Simulation summary

1. interstitial H atom in a stack of amorphous SiO2 between two Ru(0001) electrodes, with 1.1 excess O atoms per nm², 3.2 Å inside the electrode from interface 2, 10.5×10¹³ per cm²: LAK (remark: one site in one model; only its sign was checked against measurements) shift of the metal/oxide barrier for electrons (positive toward higher effective work function) 0.00 eV
2. H2S adsorbed on a free monolayer of MoSe2, coverage 0.66 per nm², intact: r2SCAN+rVV10 sum of the net atomic Bader charges over the adsorbate -0.01 e, adsorbate-induced shift of the vacuum level -0.04 eV
3. zinc-blende-type GaN alloyed with Dy at a cation fraction of 25%, stress-free, one quasi-random Ga36Dy12N48 cell: r2SCAN+rVV10 mean Ga charge state from Bader partitioning, positive for electron loss 1.61 e, mean Dy charge state from Bader partitioning, positive for electron loss 1.88 e, mean N charge state from Bader partitioning, positive for electron loss -1.68 e
4. SiMe3(OEt) adsorbed on bare Cu2O(111), coverage 0.81 per nm², intact: r2SCAN+rVV10 adsorption-induced deformation energy of the surface 0.43 eV, ΔE_def of the adsorbate 0.16 eV, interaction energy of adsorbate and substrate frozen in their adsorbed geometries -1.90 eV, nonlocal dispersion contribution to the adsorption energy -0.52 eV
5. Si:Sb (Fd-3m, [Sb] = 2.3×10²⁰ cm⁻³, 0.463% of Si sites), periodic array of neutral dopants, at the undoped r2SCAN lattice, no spin-orbit coupling: TASK on r2SCAN geometries (remark: not checked against measurements) electron Fermi energy referenced to the conduction band edge 0.122 eV
6. the reaction SiH3CH3* → CH3* + SiH3* on Co/Si-terminated CoSi(100): r2SCAN+rVV10//rev-vdW-DF2 (remark: the same calculation in rev-vdW-DF2 missed its lab check; it probably has a faster way to split; the slab's lower magnetic state isn't used) intrinsic activation energy of the surface step, from the adsorbed reactant 1.00 eV, transition-state energy referenced to the vapour-phase reactant -0.47 eV
7. surface reaction W(CH3)6_ads + H_ads → W(CH3)5_ads + CH4_ads on Si-terminated tetragonal WSi2(112): harmonic transition-state theory on r2SCAN+rVV10//rev-vdW-DF2 (remark: the same calculation in rev-vdW-DF2 missed its lab check on barriers) log10 of the forward rate constant in s⁻¹ at 200 °C, per site at unit coverages 0.7, log10 of the forward rate constant in s⁻¹ at 300 °C, per site at unit coverages 2.7, log10 of the forward rate constant in s⁻¹ at 400 °C, per site at unit coverages 4.0, log10 of the reverse rate constant in s⁻¹ at 300 °C, per site at unit coverages -8.2
8. CoTa2 in I4/mcm, #140, r2SCAN structure: r2SCAN meta-GGA ⟨v_F⟩ 3.38 ×10⁵ m/s
9. pyrite-type PtSb2 in Pa-3, #205, r2SCAN structure: r2SCAN meta-GGA (remark: its Fermi surface is small, so slight doping could change this greatly; it has a gap, or nearly one, in some functional, so may be no metal) ⟨v_F⟩ 3.07 ×10⁵ m/s
10. C–Tl pair (neutral atoms, isolated), lowest electronic state found, relative to the separate atoms: scalar-relativistic PBE0 (remark: not checked against measurements) pair interaction energy at an interatomic distance of 0.5 Å 791.3 eV, pair interaction energy at an interatomic distance of 0.6 Å 445.2 eV, pair interaction energy at an interatomic distance of 0.7 Å 257.1 eV
11. bare Ru(0001) surface, intact adsorbed acetone, coverage 0.99 per nm²: r2SCAN on r2SCAN+rVV10 geometries work function after adsorption 4.30 eV
12. single Mo atom adsorbed on Au(111): r2SCAN+rVV10 shortest distance to an Au atom at the transition state of the lowest-barrier hop 2.67 Å, height h at the TS of the most favorable hop, above the top atom of the clean surface 2.03 Å, Bader charge at the saddle point of the lowest-barrier hop 0.69 e, absolute value of the Hirshfeld-projected spin moment on the adatom, easiest-hop TS 4.19 Bohr magnetons
13. W-substitutional Co in freestanding ML 2H-WS2: r2SCAN+rVV10 (remark: not checked against measurements) E^f[D^0] with hcp Co and bcc W as reservoirs 3.90 eV
14. Si-terminated PtSi(011) slab with Mo substituted at one Si site 5.1 Å below the surface, axes b < a < c: RPBE on rescaled rev-vdW-DF2 geometries (remark: the same calculation in rev-vdW-DF2 missed its lab check on pure metals) substitution energy E_sub (Mo on the Si site, elemental solid reference states) 3.04 eV
15. reaction Ni(CH2CHCH2)(Cp)* → Ni(Cp)* + CH2CHCH2* on Al/Ni-terminated NiAl(110): harmonic transition-state theory on RPBE//rev-vdW-DF2 (remark: DFT didn't follow the whole path; the reactant is unbound in this method, so this means little) log10 k_fwd (s⁻¹) at 200 °C -6.7, log10 k_fwd (s⁻¹) at 300 °C -3.5, log10 k_fwd (s⁻¹) at 400 °C -1.3
16. hydrogenated amorphous silicon carbonitride (SiCN:H) with 39% H (modelled as Si36N22C28H54), reaction Si-N + H2O → Si-OH + H-N of one molecule with one Si-N bond, at one 1.77 Å bond picked as typical, with the attacked Si bonded to 1 N and 3 C, and the leaving N to 3 Si at angles of 113° and 119° to the bond: r2SCAN+rVV10 (remark: barely checked against measurements; the glass is a bond-switching model; probably about 0.2 eV too low, to judge by coupled cluster on molecules) barrier height ΔE‡ relative to the infinitely separated molecule and glass 1.65 eV, E_TS − E(lowest state of the molecule beside the bond) 2.11 eV
17. a-InGaZnO4 at a low density of 5.24 g/cm³, Zn atom (bonded to 4 O; 3.49 Å from the defect) at an O vacancy holding one H (charge -1; as H on metal; the missing O was bonded to 1 Ga and 2 Zn; nearest metals Zn at 1.3 Å, Zn at 1.6 Å, Ga at 1.7 Å, In at 3.1 Å and Zn at 3.5 Å): LAK on r2SCAN geometries (remark: such values missed their lab check; a learned potential made the glass; metals trap two of the electrons, and in HSE06 such forms are almost never as stable as charge +1) C_Q (e²qQ/h) of ⁶⁷Zn -16.9 MHz
18. C-type Y2O3, Sn_Y defect, in its lowest form at each charge: r2SCAN meta-GGA (remark: not checked against measurements) defect relaxation volume in charge state +1 at E_F = E_VBM -8.0 Å3, relaxation volume at charge +1, Fermi level at the bottom of the conduction band -3.6 Å3, rate of change of the formation energy with equibiaxial tensile strain in (001), charge +1, Fermi level at the top of the valence band 74 meV/%, rate of change of the formation energy with uniaxial-stress tensile strain along [110], q = +1, Fermi energy at the valence band edge, lowest value over orientations 21 meV/%, max ∂E_form/∂ε for [110] uniaxial stress, tension positive, maximum taken over orientations, charge state q = +1, ε_F = VBM 38 meV/%
19. Si(110) covered with hydrogen except at the reacting site, band of the Ge-H stretch of GeH bonded to Si (one mode per cell) at the reacting site after the step GeH3* → GeH* + H2(g) (at two bonded surface atoms (Si-GeH3 and Si-H)), 1.3 nm² cell: r2SCAN+rVV10 (remark: not checked against measurements; this method's intensities are noisy on Si and Ge, and weak ones by twofold or more; the product may have lower forms) infrared band strength per cell for out-of-plane polarisation 3.0 km/mol
20. InGaZnO4 (R3m) with Ti on 25% of the Zn sites (3.1×10²¹ cm⁻³), crystal with Ga and Zn in separate layers, periodic array of neutral dopants, at the undoped r2SCAN lattice, no spin-orbit coupling: TASK on r2SCAN geometries (remark: not checked against measurements; dopant states pin the Fermi level, so the carrier count is an estimate; the valence band edge is ill-defined) mean energy of the lowest majority-spin Ti d level in the conduction band (above the valence band edge) 4.17 eV, bottom of the lowest majority-spin Ti d level in the conduction band (above the valence band edge) 3.99 eV, top of the lowest majority-spin Ti d level in the conduction band (above the valence band edge) 4.42 eV, electron filling of the lowest-lying majority-spin titanium d level within the conduction band 61 %, share on Ti of the lowest majority-spin Ti d level in the conduction band 83 %
21. gaseous RhCl(PF3), name: chloro(trifluorophosphine)rhodium: r2SCAN-D4//ωB97X-D3(BJ) (remark: a ground state's spin is unsure) ΔE_elec(singlet − triplet) 0.15 eV
22. CH2CHCHCHO/Ir(211): r2SCAN+rVV10//rev-vdW-DF2 (remark: the same calculation in rev-vdW-DF2 missed its lab check) ΔE_form with CH4, H2O and H2 gases as the energy reference 2.25 eV
23. SiO2(101) surface (α-cristobalite) bearing 4.9 OH/nm² as single silanols, reaction O-Hf(NEtMe)3* + iPrOH → O-Hf(NEtMe)2(OiPr)* + HNEtMe (co-reactant's ligand exchange; following O-H* + Hf(NEtMe)4 → O-Hf(NEtMe)3* + HNEtMe; the grafted Hf is bonded to one O and one OH of the surface), 1.63 nm² cell: ωB97M-V//r2SCAN+rVV10 (remark: not checked against measurements) adsorption energy prior to reaction, negative for binding -0.97 eV, reaction energy ΔE, separated reactants → separated products -0.41 eV, E_rxn at the most stable site found (separated products vs. separated reactants) -0.85 eV, reaction energy to the adsorbed product state, referenced to the separated reactants, before desorption -1.12 eV, desorption energy of the gas-phase product 0.70 eV
24. a-Ga-Zn-O (Ga:Zn = 1:1) containing an H_i defect, 162-atom sample no. 8: DD-PBE0 + transition-state theory with r2SCAN prefactors (remark: a learned potential made the glass; the activation energy is too high, to judge by measurements) common logarithm of the defect's diffusion coefficient in cm² s⁻¹, charge state +1, 100 °C -16.8, common logarithm of the defect's diffusion coefficient in cm² s⁻¹, charge state +1, 200 °C -13.5, common logarithm of the defect's diffusion coefficient in cm² s⁻¹, charge state +1, 300 °C -11.4, common logarithm of the defect's diffusion coefficient in cm² s⁻¹, charge state +1, 400 °C -9.9